DFT results

When tetragonal potassium chromium trifluoride (KCrF3) (P4/mmm) is calculated with r2SCAN+U, the average QTAIM atomic volume of K is 18.9 Å³, the average QTAIM atomic volume of Cr is 9.9 Å³ and the average QTAIM atomic volume of F is 14.6 Å³. We ran r2SCAN meta-GGA on trigonal Cs1 Np1 O8 P2 (P-3) and found that its conduction-band effective mass is 21.00 mₑ.